Crystal & Space group & System & Method & Remark & Result \\
\hline
gallium diiodide & #5 & Br_{I} (site 2 of 2), substitution level 1/16 & HSE06 & - & calculated width of the largest electronic gap close to EF 3.477 eV; calculated electronic gap between occupied and empty levels 3.477 eV \\
In2TeS & - & P_{S} in a sheet, substitution level 1/9 & HSE12 & doubtful & calculated width of the largest electronic gap close to EF 1.084 eV \\